First-principles data

trigonal SrTbZn2Ga2 (P-3m1) | PBEsol | computed band gap: 0.00 eV
WRh3 (P63/mmc) | AM05+SOC (remark: doubtful: it includes the strain energy of another functional's geometry) | formation energy: -0.28 eV atom⁻¹
rhombohedral ordered In0.6Ga0.4Sb (R3m) | r2SCAN | volume: 32.7 Å³ per atom
monoclinic YScC (P2/m), ε_[010] = +0.8%, uniaxial | PBEsol | volume: 19.9 Å³ per atom